Calculations on MgV2O6 in C2/m (at 8 GPa) with DFT-HSE06 yield a calculated energy gap of 3.92 eV.
With MACE-MPA-0 (machine-learned potential), we obtain for LaCrO4 in I41/a a Hill shear modulus of 39.35 GPa, a Hill-averaged Young's modulus of 106.3 GPa, a Γ-point frequency of the computational cell's topmost phonon branch of 736.3 cm^-1, a polycrystalline Poisson's ratio ν (Hill average) of 0.351, a longitudinal sound velocity vl (polycrystalline) of 5.785 km s⁻¹ and a speed of sound (shear waves, polycrystal) of 2.773 km s⁻¹.
Calculations on cubic SrHfF6 in Fm-3m (initial space group: Fm-3m) with r2SCAN+D3(BJ)-ATM (remark: without LO-TO splitting) yield a maximum zone-center phonon frequency (no LO-TO splitting) of 632 cm^-1.
With PET-OMAD-S (machine-learned potential), we obtain for TaW in Fd-3m a K0 of 234 GPa.
Calculations on rhombohedral ScZn3GaO6 in R3m with PET-MAD-S 1.6+D3(BJ) (machine-learned potential) yield a frequency of the lowest Γ-point optical mode (negative values denote imaginary frequencies) of 59.49 cm^-1, an average κL at room temperature of 19.47 W/m-K, a κL (⊥ c, 300 K) of 23.94 W/m-K, a c-axis component of the lattice thermal conductivity tensor at room temperature of 10.53 W/m-K and an orientation-averaged phonon thermal conductivity at room temperature for isotopically pure material of 20.44 W/m-K.
With DFT-r2SCAN, we obtain for tetragonal Y4Au3Li in P4/mmm (biaxial ε∥ = -2.4%, (001) plane) a cell volume per atom of 23.2 Å³ per atom.
Calculations on TiAl3-type Pd3In in I4/mmm ([110] axis strained uniaxially by +1.5%) with LAK yield a calculated energy gap of 0.00 eV.
With HSE06+BSE, we obtain for rhombohedral Zn2TiPbO6 in R3 a RI at 589 nm (incl. excitons) of 2.481.
With DFT-HSE06, we obtain for tetragonal CaPtCuGe2 in I-4m2 a mean density of states in a window of roughly ±0.2 eV centred on EF of 0.359 states/eV per atom.
Calculations on L10 VPt (biaxial ε∥ = -1%, (001) plane) with r2SCAN-L yield a mean density of states in a window of roughly ±0.2 eV centred on EF of 0.698 states/eV per atom, a mean carrier speed at the Fermi energy of 4.566 10⁵ m/s, a strain energy of 4.823 meV atom⁻¹ and an average in-plane stress (tensile positive) of -5.231 GPa.
With DFT-PBEsol, we obtain for Sc2InAlN4 in C2/m a frequency of the lowest Γ-point optical mode (negative values denote imaginary frequencies) of 149.8 cm^-1, a relative permittivity εr (electronic contribution, averaged over directions) of 8.442, an average κL at room temperature of 8.367 W/m-K, an orientation-averaged phonon thermal conductivity at room temperature for isotopically pure material of 8.371 W/m-K and a directionally averaged long-wavelength refractive index of 2.905.
Calculations on monoclinic ordered PbSe0.75S0.25 in Cm with DFT-r2SCAN yield an average electron effective mass of 0.30 m₀.
With vdW-DF3-opt1, we obtain for monoclinic AuBiO2 in C2/m a calculated direct gap Eg,dir of 1.718 eV.
With DFT-PBEsol, we obtain for Pb6SSe3Te2 in C2/m a ΔHf of -0.47 eV atom⁻¹.
With DFT-PBEsol, we obtain for tetragonal BaAu2Sn2 in I4/mmm (applied [110]–[001] shear of +3%) a mean density of states in a window of roughly ±0.2 eV centred on EF of 0.457 states/eV per atom, a strain energy of 1.990 meV atom⁻¹ and a shear stress τ of 0.868 GPa.
With DFT-HSE06, we obtain for tetragonal ScZrGa in I4mm a frequency of the lowest Γ-point optical mode (negative values denote imaginary frequencies) of 152.1 cm^-1.